compound	system	functional	remark	result
alpha-cristobalite SiO2 (101) with NH2 sites at an areal density of 4.9 per nm²	reaction N-H* + Si2Cl6 → N-Si(SiCl3)Cl2* + HCl (first ligand exchange; SiCl3 = trichlorosilyl), 1.63 nm² cell	transition-state theory on r²SCAN+rVV10	this method missed its lab check on barriers; a higher saddle may lie on the way; the products lie above the transition state; the surface is metastable, as it has a lower form	common logarithm of the barrier-crossing frequency per free site, in s⁻¹, from the gas at 1 Torr and 300 °C 3.5; common logarithm of the barrier-crossing frequency per free site, in s⁻¹, from the gas at 1 Torr and 400 °C 2.8; log10 k (s⁻¹) for barrier crossing from the adsorbed state, 100 °C 8.9; log10 k (s⁻¹) for barrier crossing from the adsorbed state, 200 °C 9.7; log10 k (s⁻¹) for barrier crossing from the adsorbed state, 300 °C 10.3; log10 k (s⁻¹) for barrier crossing from the adsorbed state, 400 °C 10.6
otherwise H-terminated Si(001)-(2×1) with rebonded SB steps	reaction Ge2H6(g) → GeH3* + GeH3* (dissociative adsorption) at two neighbouring rebonded atoms at a step's foot (bare Si and bare Si), 4.73 nm² cell	transition-state theory on RPBE//r²SCAN+rVV10	r2SCAN+rVV10 missed its lab check on barriers	common logarithm of the barrier-crossing frequency per free site, in s⁻¹, from the gas at 1 Torr and 400 °C -3.3; common logarithm of the barrier-crossing frequency per free site, in s⁻¹, from the gas at 1 Torr and 600 °C -2.1; common logarithm of the barrier-crossing frequency per free site, in s⁻¹, from the gas at 1 Torr and 800 °C -1.3; common logarithm of the barrier-crossing frequency per free site, in s⁻¹, from the gas at 1 Torr and 1000 °C -0.8
H-terminated Si0.5Ge0.5(001)-(2×1), pseudomorphically strained to Si (−2.0%)	reaction GeH4(g) + H* → GeH3* + H2(g) (exchange with a surface group; the molecule's Ge atom gives one of its own H atoms to the leaving group, and takes the surface's) at a surface Si atom, 2.36 nm² cell	transition-state theory on rev-vdW-DF2//r²SCAN+rVV10	not checked against measurements; a lower path may exist; one random arrangement of the alloy	common logarithm of the barrier-crossing frequency per free site, in s⁻¹, from the gas at 1 Torr and 400 °C -8.2; common logarithm of the barrier-crossing frequency per free site, in s⁻¹, from the gas at 1 Torr and 600 °C -5.1; common logarithm of the barrier-crossing frequency per free site, in s⁻¹, from the gas at 1 Torr and 800 °C -3.1; common logarithm of the barrier-crossing frequency per free site, in s⁻¹, from the gas at 1 Torr and 1000 °C -1.7